Computed values

At the DFT-HSE06 level, La2C2Te in C2/m shows a theoretical band gap of 0.00 eV.

According to DFT-r2SCAN, NbTi₄Te₄ in #87 has a theoretical band gap of 0.00 eV.

At the DFT-r2SCAN level, LaNi4Cd in F-43m shows a theoretical band gap of 0.00 eV.

According to r2SCAN+U, VNaTeO₆ in #46 has a theoretical band gap of 2.23 eV.